Simulation summary

Within r2SCAN+rVV10, the (120) surface of P4O6 (P21/m) is found to have a γ<sub>surf</sub> of 0.10 J m⁻².
Within r²SCAN, the (010) surface of orthorhombic HfO<sub>12</sub>Ru<sub>2</sub>Ta<sub>3</sub> (Cmm2) is found to have a γ<sub>surf</sub> of 1.31 J m⁻².
The (110) surface of orthorhombic As<sub>2</sub>GaIn (Pna2<sub>1</sub>) was studied in r2SCAN+rVV10, where its γ<sub>surf</sub> equals 0.69 J m⁻².
The (021) surface of monoclinic O<sub>6</sub>TaTi<sub>2</sub> (C2/m) was studied in r2SCAN+U, where its γ<sub>surf</sub> equals 1.08 J m⁻².